Formula, Space group, Case, Method, Remark, Result
Li, -, "film, in (110) orientation,, ~10 Å thick, outermost Li replaced by Na", r²SCAN, -, work function Φ 3.22 eV
TiNbSi4, Amm2, "(010) surface, 7.0 Å film", MACE-MPA-0 (machine-learned potential), -, surface energy σ 2.07 J/m^2
delafossite CuInO2, R-3m, "(10-10) surface, 5.8 Å film", PBE, -, mean nearest-neighbour distance 1.890 Å; distance between the top and bottom atomic planes of the slab 5.684 Å
MoWS4, C2/m, "sheet, 1 layer", PBE+D3(BJ), -, cleaving energy 0.54 J/m^2
In₄SbAs₃, "P-43m, cubic", -, PBE, -, mixing energy relative to InAs and InSb in the F-43m structure 16.98 meV/atom
PbSrNb2O6, I-42m, -, r²SCAN, doubtful: it includes the strain energy of another functional's geometry, E_f -2.63 eV atom⁻¹
Cd2ZnS2Se, I-4m2, "(100) surface, 6.1 Å film", TPSS, -, electron affinity 3.82 eV
(010) Pb₂SnS₃ surface, "P2₁/m, monoclinic", film 4.2 angstroms in thickness, PBE, -, VBM depth below vacuum 4.78 eV
Y3Pd4, R-3, "neutral Pd vacancy (site 1 of 3), 28-atom cell", r²SCAN, -, mean density of states in a window of roughly ±0.4 eV centred on E_F 0.543 states/eV per atom
L12 Pt3Pb, Pm-3m, "Cd substituting for Pb, 1 in 8", rev-vdW-DF2, -, ΔE_sub -1.12 eV
BiTeCl, "P6₃mc, hexagonal", "free-standing 2D crystal, 2-layer", r²SCAN+D3(BJ), doubtful, electron affinity 5.82 eV
TiTaAl4, Amm2, "(010) surface, 7.9 Å film", r²SCAN+SOC, doubtful: it includes the strain energy of another functional's geometry, surface energy σ 1.94 J/m^2
FeB-type TiSi, Pnma, "(010) surface, 9.1 Å film", PBEsol, -, mean density of states in a window of roughly ±0.2 eV centred on E_F 0.594 states/eV per atom
Ge₅HfN₈, "Pm, monoclinic", "N-site C (C_N) (site 1 of 8), substituted fraction x = 1/16", AM05, -, total spin moment m_s of the cell 1 μB; largest local magnetic moment (spin contribution) 0.384 μB
Zr₂CN, "P-3m1, trigonal", "neutral C vacancy (V_C) (site 1 of 2), calculated in a cell of 36 atoms", LDA, -, mean density of states in a window of roughly ±0.4 eV centred on E_F 0.273 states/eV per atom
FeSi, -, "film, in (10-10) orientation,, ~7 Å thick, outermost Si replaced by Pb", vdW-DF-cx, -, mean density of states in a window of roughly ±0.2 eV centred on E_F 1.038 states/eV per atom; spin polarization near the Fermi level -33.63 %; largest local magnetic moment (spin contribution) 1.753 μB